formula	system	method	remark	ionization energy of occupied level 2, counted from the highest, degenerate levels grouped [eV]	ionization energy of occupied level 3, counted from the highest, degenerate levels grouped [eV]	ionization energy of occupied level 4, counted from the highest, degenerate levels grouped [eV]	ionization energy of occupied level 5, counted from the highest, degenerate levels grouped [eV]	ionization energy of occupied level 6, counted from the highest, degenerate levels grouped [eV]	ionization energy of occupied level 7, counted from the highest, degenerate levels grouped [eV]
gaseous GaCp3	name: tris(cyclopentadienyl)gallium	G0W0@ωB97X-D3(BJ)//ωB97X-D3(BJ)	not checked against measurements	8.6	8.8	10.0	12.1	12.8	13.2
gaseous GaMe2(OAc)	name: (acetato)dimethylgallium	G0W0@ωB97X-D3(BJ)//ωB97X-D3(BJ)	not checked against measurements	11.0	11.3	13.8	14.0	14.1	14.7
gaseous InH2I	name: dihydridoiodoindium	G0W0@ωB97X-D3(BJ)//ωB97X-D3(BJ)	not checked against measurements	9.8	10.6	11.6	14.7	20.6	25.3
gaseous GaMe3(PMe3)	name: trimethyl(trimethylphosphine)gallium	G0W0@ωB97X-D3(BJ)//ωB97X-D3(BJ)	not checked against measurements	9.2	12.7	12.7	13.1	14.4	14.9
gaseous Ga(CH2Ph)Cl2	name: (benzyl)dichlorogallium	G0W0@ωB97X-D3(BJ)//ωB97X-D3(BJ)	not checked against measurements	9.5	11.3	11.6	12.1	12.4	12.4
gaseous InMe3(thf)	name: trimethyl(tetrahydrofuran)indium	G0W0@ωB97X-D3(BJ)//ωB97X-D3(BJ)	not checked against measurements	10.8	11.8	12.5	12.8	13.0	13.2
gaseous Ga(vinyl)	name: vinylgallium	G0W0@ωB97X-D3(BJ)//ωB97X-D3(BJ)	not checked against measurements	10.2	12.4	13.9	15.8	18.6	24.0
gaseous SbMe2(NiPr2)	name: (diisopropylamido)dimethylantimony	G0W0@ωB97X-D3(BJ)//ωB97X-D3(BJ)	not checked against measurements	8.5	10.7	11.7	12.0	12.6	13.6
gaseous ZnCl2(NHMe2)	name: dichloro(dimethylamine)zinc	G0W0@ωB97X-D3(BJ)//ωB97X-D3(BJ)	not checked against measurements	10.8	11.2	11.6	11.8	13.2	14.7
gaseous Sn(acac)2	name: bis(acetylacetonato)tin	G0W0@ωB97X-D3(BJ)//ωB97X-D3(BJ)	not checked against measurements	8.7	9.7	11.0	11.7	12.3	12.6
gaseous TeCl(NHtBu)	name: (tert-butylamido)chlorotellurium	G0W0@ωB97X-D3(BJ)//ωB97X-D3(BJ)	not checked against measurements	9.6	10.9	11.6	11.9	12.2	12.6
gaseous InCl2(iPr-amd)	name: dichloro(N,N'-diisopropylacetamidinato)indium	G0W0@ωB97X-D3(BJ)//ωB97X-D3(BJ)	not checked against measurements	10.6	10.9	11.5	12.2	12.6	12.9